Experimentally, unstrained TiN (NaCl type, Fm-3m) has a = 4.235 Å. Experimentally, unstrained TiN (face-centred cubic, Fm-3m) has a density of 5.43 g/cm³. According to r²SCAN, delta-titanium mononitride (-2.4% biaxial strain in the (111) plane) has a cell parameter a of 4.188 angstrom, a ρ of 5.601 g cm⁻³, a ⟨d_NN⟩ of 2.094 angstrom, a shortest center-to-vertex distance in the Ti coordination polyhedron of 2.094 angstrom, a maximum first-shell Ti–neighbour separation r_max of 2.094 angstrom and an ε_⊥ (normal to the (111) plane) of 1.584 %.